{"compound": "tetragonal TiSrO3", "system": "Cr atom occupying a Ti lattice site (Cr_Ti), charge +1, spin 1/2, about C1 symmetry, nucleus: Ti with 6 O at 1.83 to 2.09 Å, 3.94 Å from the atom with the most spin", "method": "r2SCAN on HSE06 geometries", "remark": "hardly checked against measurements for such a metal; some of the distortion may be the host's own; in a test radical the isotropic part was over 25% off the all-electron value", "isotropic part of the ⁴⁷Ti hyperfine tensor [MHz]": 0.51, "A_dip(⁴⁷Ti) (A∥ = A_iso + 2A_dip) [MHz]": -0.07}
{"compound": "AlN", "system": "Mg atom occupying an Al lattice site adjacent to a Ti atom occupying an Al lattice site (Mg_Al–Ti_Al), charge +1, spin 1/2, about Cs symmetry, nucleus: Ti with 4 N at 1.88 to 1.93 Å, part of the defect, 4.99 Å from the atom with the most spin", "method": "PBEsol on HSE06 geometries", "remark": "transition-metal guests' couplings missed their lab check", "isotropic part of the ⁴⁷Ti hyperfine tensor [MHz]": -0.39, "A_dip(⁴⁷Ti) (A∥ = A_iso + 2A_dip) [MHz]": -0.10}
{"compound": "rutile TiO2", "system": "Hg atom occupying a Ti lattice site (Hg_Ti), charge -1, spin 1/2, about Ci symmetry, nucleus: Ti with 6 O at 1.83 to 2.00 Å, 3.0 Å from the atom with the most spin, mean of 2 alike", "method": "r2SCAN on HSE06 geometries", "remark": "this charge is never the stable one; in a test radical the isotropic part was over 25% off the all-electron value", "isotropic part of the ⁴⁷Ti hyperfine tensor [MHz]": 1.67, "A_dip(⁴⁷Ti) (A∥ = A_iso + 2A_dip) [MHz]": -0.13}
{"compound": "MgO", "system": "N atom occupying an O lattice site adjacent to a Ti atom occupying a Mg lattice site (N_O–Ti_Mg), charge +2, spin 1/2, about C2v symmetry, nucleus: Ti with 5 O at 1.98 to 2.01 Å and 1 N at 2.00 Å, part of the defect, 2.0 Å from the atom with the most spin", "method": "PBEsol on HSE06 geometries", "remark": "transition-metal guests' couplings missed their lab check", "isotropic part of the ⁴⁷Ti hyperfine tensor [MHz]": 3.53, "A_dip(⁴⁷Ti) (A∥ = A_iso + 2A_dip) [MHz]": -0.21}
{"compound": "monoclinic HfO2", "space_group": "P21/c", "system": "N on O's site next to Ti on Hf's site, charge +2, spin 1/2, on the O site with 3 Hf at a mean 2.08 Å, about C1 symmetry, nucleus: Ti with 6 O at 1.92 to 2.26 Å and 1 N at 2.01 Å, part of the defect, 2.01 Å from the atom with the most spin", "method": "PBEsol on HSE06 geometries", "remark": "transition-metal guests' couplings missed their lab check; much of the isotropic part may be the PAW potential's error; the orbital term is left out, and may be large", "isotropic part of the ⁴⁷Ti hyperfine tensor [MHz]": 0.83}